{"compound": "Ga4N3P", "space_group": "#215", "method": "DFT-LDA", "density [g/cm³]": 5.634, "mean distance to the nearest neighbour [Å]": 2.013, "lattice constant a [Å]": 4.698, "mean distance from the Ga site to its 4 nearest neighbours [Å]": 2.039}
{"compound": "CoRh", "space_group": "#187", "system": "(10-10)-plane biaxial strain: +2.4%", "method": "SevenNet-l3i5 (machine-learned potential)", "energy relative to the unstrained cell [meV/atom]": 12.65, "mean in-plane stress, positive in tension [GPa]": 6.345}
{"compound": "LaLuO3", "space_group": "#156", "method": "MACE-MPA-0 (machine-learned potential)", "elastic constant C11 [GPa]": 169.4, "elastic constant C12 [GPa]": 150.2, "elastic constant C13 [GPa]": 74.90, "elastic constant C33 [GPa]": 147.3, "elastic constant C44 [GPa]": 49.56}
{"compound": "InN4V3", "space_group": "#221", "method": "DFT-LDA", "remark": "not the ground state", "net magnetic moment [μB per atom]": 0.00}
{"compound": "SnSiO4", "space_group": "Cmmm", "system": "+1.6% biaxial strain in the (100) plane", "method": "CHGNet 0.3.0+D3(BJ) (machine-learned potential)", "energy relative to the unstrained cell [meV/atom]": 6.793, "mean in-plane stress, positive in tension [GPa]": 6.376}
{"compound": "Ge2N2O", "space_group": "#36", "method": "DFT (PBEsol)", "remark": "doubtful", "formation energy [eV per atom]": -0.67}
{"compound": "MgAg4Sn", "space_group": "F-43m", "method": "DFT-LDA", "remark": "doubtful", "density of states within about 0.2 eV of the Fermi level [states/eV per atom]": 0.190}
{"compound": "ordered Si0.5Ge0.5", "space_group": "#186", "system": "+1.5% [11-20]/[1-100] shear strain", "method": "GFN1-xTB (tight binding)", "energy relative to the unstrained cell [meV/atom]": 0.681, "shear stress [GPa]": 0.583}
{"compound": "ordered Ge0.5Si0.5P", "space_group": "#160", "method": "rev-vdW-DF2", "density [g/cm³]": 2.893, "mean distance to the nearest neighbour [Å]": 2.294, "lattice constant a [Å]": 3.590, "lattice constant c [Å]": 25.10, "mean distance from the Ge site to its 3 nearest neighbours [Å]": 2.402}
{"compound": "MoSSe", "space_group": "P-6m2", "system": "+2% biaxial strain in the (0001) plane", "method": "GFN1-xTB (tight binding)", "remark": "doubtful: it relaxed to a cell whose proportions differ from the given one's by over 8%", "mean electron effective mass [electron masses]": 0.80}
{"compound": "ordered Hf0.5Zr0.5O2", "space_group": "#115", "system": "+2.25% [110]/[001] shear strain", "method": "HSE06@PBE", "calculated band gap [eV]": 6.29}
{"compound": "C2ScTa", "space_group": "#166", "system": "biaxially strained by +1.6% in the (0001) plane, cell otherwise fixed", "method": "DFT (PBE)", "density of states within about 0.2 eV of the Fermi level [states/eV per atom]": 0.150, "mean Fermi velocity [10⁵ m/s]": 5.995, "energy relative to the unstrained cell [meV/atom]": 9.906, "mean in-plane stress, positive in tension [GPa]": 8.860}